DFT results

cubic Rh (rhodium) (Fm-3m, no. 225), substitutional silicon (Si_Rh) | RPBE (remark: the same calculation in PBEsol missed its lab check) | relaxation volume: -1.9 Å³ | slope of the formation energy with tensile biaxial strain in the (111) plane: 42 meV/% | slope of the formation energy with tensile strain under uniaxial stress along [100]: 11 meV/%
hydroxyl-covered monoclinic HfO2(-111) with OH densities of 2.3 nm⁻² (terminal) and 2.3 nm⁻² (bridging), surface Hf atom (bonded to 6 O, and to O of the adsorbate; 1.6 Å below the adsorbate-free surface's top heavy atom) beside intact adsorbed (3-aminopropyl)triethoxysilane, at a coverage of 0.76/nm² | HSE06 ΔSCF on r²SCAN+rVV10 geometries (remark: its lab check passed, but had no case like this; partly dissociated, with a bond stretched by over 18%; a bond of the surface opens; less sure for a transition metal in a compound) | core-level Hf 4f7/2 binding-energy shift (relative to the substrate's own line): -0.14 eV
Mg-for-Al and O-for-N co-substitution pair at the (10-10) 180° domain wall of wurtzite-structure AlN, zigzag inversion domain boundary IDB*, charge state 0, defect at fractional coordinates (0.333, 0.667, 0) and (0.333, 0.667, -0.5) of the non-polar parent cell, one defect per 93 Å² of wall | PBEsol on r²SCAN+rVV10 geometries (remark: not checked against measurements) | binding energy to the wall (positive if they attract): -0.026 eV | size of its energy difference between the two domains: 0.475 eV
clean molybdenum (110) surface, reaction [C4H9S]* + Mo(cht)(CO)3 → [C4H9S]Mo(cht)(CO)2* + CO (Mo(cht)(CO)3 = tricarbonyl(cycloheptatriene)molybdenum) at a full inhibitor layer of butanethiol (bound by BuSH → C4H9S* + ½ H2; 5.9 per nm²), less one molecule per cell,, 10 Pa gas pressure, 1.54 nm² cell | transition-state theory on rev-vdW-DF2//r²SCAN+rVV10 (remark: not checked against measurements; a structure isn't fully relaxed; from a constrained structure, not a true saddle; with estimated vibrations) | log10 of the rate constant of the reaction from the adsorbed state in s⁻¹ (250 °C): -36.4
LaF3 (0001), ligand transfer F* + SiHCl(CH3)2 → Cl* + SiHF(CH3)2, which hands Cl to a top La atom (originally bonded to 9 F), simulation cell with a 1.33 nm² cross-section parallel to the surface | HSE06-D3(BJ)//r²SCAN+rVV10 (remark: not checked against measurements) | adsorption energy before reaction (negative if bound): -0.67 eV | reaction energy (from the separated reactants to the separated products): -0.52 eV | reaction energy (from the separated reactants to the adsorbed products, before desorption): -0.36 eV
gaseous GaF2Cl⁻, doublet, anion of: chlorodifluorogallium | ωB97X-D3(BJ) | Hirshfeld charge on the Ga atom: 0.21 e | Hirshfeld charge on each F atom: -0.41 e | Hirshfeld charge on the Cl atom: -0.40 e | Hirshfeld spin population on the Ga atom: 0.75 | Hirshfeld spin population on each F atom: 0.07 | Hirshfeld spin population on the Cl atom: 0.11
tetragonal Nb3Si2 (P4/mbm, no. 127), DFT-r2SCAN optimised crystal structure | HSE06 + Boltzmann transport with a constant mean free path (remark: the same calculation in r2SCAN missed its lab check) | apparent carrier density from the size of the mean Hall coefficient at 295 K: 2.84 ×10²² cm⁻³ | Hall mobility at 295 K per nm of mean free path: 1.62 cm²/(V s)
reaction Ti(NH2)CpCl3* → Ti(NH2)CpCl2* + Cl* on N/Ti-terminated TiN(100) | harmonic transition-state theory on r²SCAN+rVV10//rev-vdW-DF2 (remark: the same calculation in rev-vdW-DF2 missed its lab check on barriers) | log10 of the forward rate constant in s⁻¹ (200 °C): 5.4 | log10 of the forward rate constant in s⁻¹ (300 °C): 6.8 | log10 of the forward rate constant in s⁻¹ (400 °C): 7.8 | log10 of the backward rate constant in s⁻¹ (300 °C, per site at unit coverages): 7.5
Lu-substituted wurtzite Al0.67Sc0.33N (16.7% cation-site substitution), relaxed lattice parameters and positions (zero stress), one Al24Sc16Lu8N48 SQS, no configurational averaging | LDA (remark: the same calculation in r2SCAN+rVV10 missed its lab check) | electromechanical coupling kt²: 40.5 %
monoclinic zirconia, manganese interstitial (Mn_i), under the most favourable growth conditions for the dopant, Δμ_Mn = 0 eV relative to the elemental phase | r²SCAN with HSE06 band edges (remark: a lower state may be missing; not checked against measurements) | formation energy with Fermi level at valence band top (charge +3): -7.16 eV | formation energy with Fermi level at valence band top (charge +2): -4.87 eV | formation energy with Fermi level at valence band top (charge +1): -0.94 eV | formation energy with Fermi level at valence band top (charge 0): 3.51 eV | formation energy with Fermi level at valence band top (charge -1): 7.94 eV | formation energy with Fermi level at valence band top (charge -2): 13.01 eV
Sc-substituted wurtzite GaN (41.7% cation-site substitution), (0001) film under -2% biaxial strain, one quasirandom Ga28Sc20N48 supercell, lowest of the unconstrained polarization-reversal paths found, 48 f.u. reversed | HSE06 on r²SCAN+rVV10 geometries (remark: not checked against measurements) | switching barrier: 67.7 meV per formula unit
cubic Y4PdGa12 (Im-3m, no. 229), DFT-r2SCAN optimised crystal structure | PBEsol + Boltzmann transport with a constant mean free path (remark: the same calculation in r2SCAN missed its lab check) | ordinary weak-field Hall coefficient at 295 K (negative if electron-like): 8.97 ×10⁻¹⁰ m³/C
fluorinated rutile SnO2(110) (9.3 F/nm²), reaction SnCl* + 3 F* → Sn vacancy + SnF3Cl(g) at a top Sn atom (originally bonded to 5 O and 1 F), simulation cell with a 1.29 nm² cross-section parallel to the surface | ωB97M-V//r²SCAN+rVV10 (remark: not checked against measurements; sensitive to the slab's thickness) | desorption energy of the etch product: 5.84 eV
amorphous indium-zinc oxide (5:1 In:Zn), O atom (neighbours In at 2.05 Å (which has 5 O), In at 2.06 Å (5 O), In at 2.14 Å (5 O)), sample 2, generated by quenching, no defect introduced | HSE06 ΔSCF on r²SCAN geometries (remark: not checked against measurements; a learned potential made the glass) | core-level O 1s binding-energy shift (relative to its element's mean in the defect-free film): -0.21 eV
O vacancy with two H inside, in amorphous InGaZnO (cation ratio In:Ga:Zn = 5:1:6), averaged across sites, E_F at the CBM, relative to half the O2 and half the H2 energies | HSE06 (remark: a learned potential made the glass; not checked against measurements) | formation energy (charge +2): 1.74 eV
oxidation of In(OH)2(H2O)-PH2 (cluster representation of InP) at its In–P bond by the aqueous H2O2/H3O⁺ system, stepwise oxidation mechanism, with 3 additional explicit waters, etchant as a preformed complex at 1 M | ωB97M-V/SMD//B3LYP-D4 (remark: this method missed its lab check; includes the metal's uptake of water; the metal may hold too few waters) | electronic energy of the reactant complex relative to the separated reactants: -128.8 kJ/mol | electronic energy of the first intermediate relative to the separated reactants (with the bond whole and no new group other than water on the metal after the oxidant has split): -424.6 kJ/mol | electronic energy of the second intermediate relative to the separated reactants (with the bond whole and a new group other than water on the metal after the oxidant has split): -428.1 kJ/mol | electronic energy of the third transition state relative to the separated reactants (In-O forms): -408.9 kJ/mol | electronic energy of the third intermediate relative to the separated reactants (with the bond whole and a new group other than water on the metal after the oxidant has split): -426.7 kJ/mol | electronic energy of the fourth transition state relative to the separated reactants (In-P breaks): -409.9 kJ/mol